Computed values

Q: What does HSE06 hybrid DFT give for Al<sub>Zn</sub> (site 3 of 6) in SSe<sub>7</sub>Zn<sub>8</sub> in P1 (1 in every 24 substituted)?
A: The theoretical widest gap near the Fermi level is 2.366 eV and the theoretical gap between filled and empty levels is 0.000 eV.

Q: What does r2SCAN meta-GGA give for neutral V<sub>N</sub> (site 6 of 6) in Ge<sub>2</sub>N<sub>8</sub>SiSn<sub>3</sub> in Cm (calculated in a cell of 28 atoms)?
A: The theoretical widest gap near the Fermi level is 0.630 eV and the theoretical gap between filled and empty levels is 0.000 eV.

Task: estimate the HSE06 hybrid DFT result for a neutral Ar interstitial in HgGa2Se2Te2 in C2 (35-atom cell).
Answer: theoretical widest gap near the Fermi level 1.451 eV and theoretical gap between filled and empty levels 1.451 eV

Q: What does HSE06 hybrid DFT give for a two-dimensional (2D) nanosheet of HfPt<sub>2</sub>Se<sub>8</sub>Ti?
A: The theoretical widest gap near the Fermi level is 1.397 eV and the theoretical gap between filled and empty levels is 1.397 eV.

Task: estimate the RS-DDH result for CaNiO<sub>8</sub>Sc<sub>4</sub> in R3m.
Answer: theoretical widest gap near the Fermi level 5.299 eV, theoretical gap between filled and empty levels 5.299 eV and largest spin moment on one atom 1.727 μB

Task: estimate the HSE06 hybrid DFT result for Ba<sub>2</sub>PrSbO<sub>6</sub> in R-3 (remark: doubtful).
Answer: theoretical widest gap near the Fermi level 3.636 eV and theoretical gap between filled and empty levels 3.636 eV

Task: estimate the HSE06 hybrid DFT result for Cl<sub>Se</sub> in Pb<sub>8</sub>SSe<sub>3</sub>Te<sub>4</sub> in R-3m (1 in every 6 substituted).
Answer: theoretical widest gap near the Fermi level 0.787 eV and theoretical gap between filled and empty levels 0.000 eV

Task: estimate the HSE06 hybrid DFT result for LaLu<sub>3</sub>O<sub>9</sub>Y<sub>2</sub> in Cm.
Answer: theoretical widest gap near the Fermi level 5.321 eV and theoretical gap between filled and empty levels 5.321 eV

Q: What does HSE06 hybrid DFT give for Cu<sub>3</sub>Ge<sub>5</sub>K<sub>2</sub>O<sub>14</sub> in P-1?
A: The theoretical widest gap near the Fermi level is 3.499 eV, the theoretical gap between filled and empty levels is 3.499 eV and the largest spin moment on one atom is 0.757 μB.

Q: What does r2SCAN meta-GGA give for Cs<sub>3</sub>F<sub>3</sub>O<sub>3</sub>Te in R3?
A: The theoretical widest gap near the Fermi level is 3.650 eV and the theoretical gap between filled and empty levels is 3.650 eV.

Task: estimate the DFT (PBEsol) result for Al<sub>Mg</sub> in C<sub>3</sub>Mg<sub>2</sub> in C2/m (1 in every 24 substituted).
Answer: theoretical widest gap near the Fermi level 1.353 eV and theoretical gap between filled and empty levels 0.000 eV

Q: What does r2SCAN meta-GGA give for Fe<sub>2</sub>Se<sub>27</sub>Zn<sub>25</sub> in R3m (widely separated impurity pair)?
A: The theoretical widest gap near the Fermi level is 0.829 eV and the theoretical gap between filled and empty levels is 0.000 eV.